Calculations on Nb3W5 (Im-3m) with PBE (remark: doubtful: it includes the strain energy of another functional's geometry) yield an energy of mixing from Nb and W in the Im-3m structure of -56.30 meV/atom. Calculations on NbW3 (Fm-3m) with PBE yield an energy of mixing from Nb and W in the Im-3m structure of -70.45 meV/atom, a Poisson's ratio (Hill average) of 0.309, a longitudinal speed of sound in a polycrystal of 5.151 km/s, a transverse speed of sound in a polycrystal of 2.710 km/s and an elastic Debye temperature of 354.2 K.